Simulation summary

DFT-r2SCAN run on ZnSiPAs(0 1 0) (space group Cc, #9), 11.6 Å thick layer finished: mean distance to the nearest neighbour = 2.296 Å, distance between the film's outermost nuclei = 10.57 Å, shortest distance between two atoms = 2.220 Å
DFT-PBE run on PtPdSi2(0 1 0) (space group P2_1/m, #11), 3.6 Å thick layer finished: mean distance to the nearest neighbour = 2.424 Å, distance between the film's outermost nuclei = 2.579 Å, shortest distance between two atoms = 2.414 Å
DFT-PBE run on LaSe, (001) film, about 9 Å thick, with Sc for the outermost La finished: mean distance to the nearest neighbour = 2.824 Å, height between the outermost atoms = 6.128 Å, distance from a replaced site to the nearest atom of the rest of the film = 2.588 Å
DFT-PBEsol run on CdTe(1 1 0), 13.9 Å thick layer finished: mean distance to the nearest neighbour = 2.768 Å, distance between the film's outermost nuclei = 11.91 Å, shortest distance between two atoms = 2.751 Å
r²SCAN+D3(BJ) run on In2AsBi (space group P4mm), sheet, 3 layers finished: mean distance to the nearest neighbour = 2.858 Å, height between the outermost atoms = 13.97 Å, mean spacing of the layers = 5.214 Å
DFT (LDA) run on CuCrSe2 (space group R3m), (11-20) surface, 3.6 Å film finished: mean distance to the nearest neighbour = 2.327 Å, distance between the film's outermost nuclei = 2.401 Å, shortest distance between two atoms = 2.318 Å
DFT-PBEsol run on Ti3CN2(0 0 1) (space group Immm, #71), 9.0 Å thick layer finished: mean distance to the nearest neighbour = 2.055 Å, distance between the film's outermost nuclei = 7.402 Å, shortest distance between two atoms = 2.011 Å
DFT-PBEsol run on TiAl2 (space group I41/amd), (001) surface, 18.1 Å film finished: mean distance to the nearest neighbour = 2.714 Å, distance between the film's outermost nuclei = 16.28 Å, shortest distance between two atoms = 2.672 Å
DFT-PBE run on 2H-CuGaO2(11-20) (space group P6_3/mmc, #194), 7.6 Å thick layer finished: mean distance to the nearest neighbour = 1.878 Å, distance between the film's outermost nuclei = 6.151 Å, shortest distance between two atoms = 1.848 Å
DFT-PBEsol run on Ga2NP (space group Pmn21), (100) surface, 5.2 Å film finished: mean distance to the nearest neighbour = 1.999 Å, distance between the film's outermost nuclei = 4.288 Å, shortest distance between two atoms = 1.856 Å
DFT-PBE run on SnCdTe2 (space group R-3m), (11-20) surface, 4.5 Å film finished: mean distance to the nearest neighbour = 2.846 Å, distance between the film's outermost nuclei = 2.511 Å, shortest distance between two atoms = 2.818 Å
DFT-PBEsol run on NiTe2, (10-10) thin film, thickness ~10 Å, I replacing the outermost Te atoms finished: mean distance to the nearest neighbour = 2.540 Å, height between the outermost atoms = 9.223 Å
DFT (LDA) run on quartz-type GeO2(0001), 7.5 Å thick layer finished: mean distance to the nearest neighbour = 1.749 Å, distance between the film's outermost nuclei = 5.509 Å, shortest distance between two atoms = 1.718 Å
DFT-PBE run on CdZn2O3 (space group Imm2), (010) surface, 20.4 Å film finished: mean distance to the nearest neighbour = 2.008 Å, distance between the film's outermost nuclei = 18.88 Å, shortest distance between two atoms = 1.879 Å
DFT-PBE run on AuAg3, (111) film, about 10 Å thick, with Cd for the outermost Ag finished: mean distance to the nearest neighbour = 2.929 Å, height between the outermost atoms = 7.683 Å, distance from a replaced site to the nearest atom of the rest of the film = 2.935 Å
DFT-PBE run on Au(3 1 1), 12.5 Å thick layer finished: mean distance to the nearest neighbour = 2.866 Å, distance between the film's outermost nuclei = 10.98 Å, shortest distance between two atoms = 2.831 Å
DFT-PBE run on RuAl, (110) film, about 11 Å thick, with Ge for the outermost Al finished: mean distance to the nearest neighbour = 2.594 Å, height between the outermost atoms = 8.505 Å, distance from a replaced site to the nearest atom of the rest of the film = 2.601 Å
DFT-PBE run on BaAl4, (100) thin film, thickness ~9 Å, Pb replacing the outermost Al atoms finished: mean distance to the nearest neighbour = 2.915 Å, height between the outermost atoms = 8.855 Å, distance from a replaced site to the nearest atom of the rest of the film = 2.896 Å
DFT-PBEsol run on WMoSi4 (space group Cmmm), (010) surface, 3.9 Å film finished: mean distance to the nearest neighbour = 2.497 Å, distance between the film's outermost nuclei = 2.458 Å, shortest distance between two atoms = 2.458 Å
DFT-r2SCAN run on MgCdAsCl(11-20) (space group P3m1, #156), 6.6 Å thick layer finished: mean distance to the nearest neighbour = 2.488 Å, distance between the film's outermost nuclei = 4.936 Å, shortest distance between two atoms = 2.450 Å
DFT-PBE run on AgAl(1 0 0) (space group P2/m, #10), 3.7 Å thick layer finished: mean distance to the nearest neighbour = 2.668 Å, distance between the film's outermost nuclei = 2.920 Å, shortest distance between two atoms = 2.635 Å
DFT-PBEsol run on ordered Hf0.5Ti0.5O2(0 1 0) (space group Pc, #7), 14.2 Å thick layer finished: mean distance to the nearest neighbour = 1.903 Å, distance between the film's outermost nuclei = 13.73 Å, shortest distance between two atoms = 1.809 Å
PBE+D3(BJ) run on Bi4SSe5 (space group Pm), sheet, 2 layers finished: mean distance to the nearest neighbour = 2.861 Å, height between the outermost atoms = 16.56 Å, mean spacing of the layers = 9.497 Å
DFT-PBEsol run on VReSi4, (100) thin film, t_film ≈ 8 Å, surface ∥ parent {001}_tet, Ge replacing the outermost Si finished: mean distance to the nearest neighbour = 2.557 Å, height between the outermost atoms = 6.705 Å, distance from a replaced site to the nearest atom of the rest of the film = 2.655 Å
DFT-r2SCAN run on wilkmanite (Ni3Se4) (space group C2/m), (001) surface, 5.3 Å film finished: mean distance to the nearest neighbour = 2.224 Å, distance between the film's outermost nuclei = 4.458 Å, shortest distance between two atoms = 2.191 Å
DFT-PBE run on ordered Cd0.6Zn0.4Se0.8Te0.2(0 1 0) (space group Cm, #8), 6.5 Å thick layer finished: mean distance to the nearest neighbour = 2.545 Å, distance between the film's outermost nuclei = 4.816 Å, shortest distance between two atoms = 2.414 Å
DFT-PBE run on LiCd3 (space group Pm-3m, #221) (remark: doubtful) finished: mean distance to the nearest neighbour = 3.086 Å, mean distance from Li to its 12 nearest neighbours = 3.086 Å
DFT-PBE run on ordered Hf0.5Zr0.5Si(1 0 0) (space group P2_1/m, #11), 10.6 Å thick layer finished: mean distance to the nearest neighbour = 2.618 Å, distance between the film's outermost nuclei = 9.081 Å, shortest distance between two atoms = 2.466 Å
DFT-PBEsol run on CoNiSi4 (space group I41/amd), (110) surface, 3.8 Å film finished: mean distance to the nearest neighbour = 2.282 Å, distance between the film's outermost nuclei = 2.069 Å, shortest distance between two atoms = 2.269 Å
DFT-PBEsol run on Ir(0 0 1), 21.1 Å thick layer finished: mean distance to the nearest neighbour = 2.681 Å, distance between the film's outermost nuclei = 18.99 Å, shortest distance between two atoms = 2.638 Å
DFT-PBE run on ZnSnO3(0 0 1) (space group C2/m, #12), 15.3 Å thick layer finished: mean distance to the nearest neighbour = 1.987 Å, distance between the film's outermost nuclei = 14.44 Å, shortest distance between two atoms = 1.889 Å
DFT-PBE run on RbTlSnF6(11-20) (space group P3m1, #156), 12.4 Å thick layer finished: mean distance to the nearest neighbour = 2.183 Å, distance between the film's outermost nuclei = 11.85 Å, shortest distance between two atoms = 1.959 Å